With rev-vdW-DF2, we obtain for the conversion of cyclo[CCHCH2CH2CHCHCHCH]* to cyclo[CCHCH2CHCHCHCHCH]* + H* over IrSi(011) (Si-terminated, axes chosen so that b < a < c) (remark: not checked against measurements) a reaction energy (each species adsorbed separately) of 0.12 eV.
Calculations on the reaction AlH2(EtCp)* → AlH(EtCp)* + H* on Al/Ni-terminated NiAl(110) with r2SCAN+rVV10//rev-vdW-DF2 (remark: this method puts whole depositions too far uphill) yield a reaction energy (each species adsorbed separately) of -0.13 eV.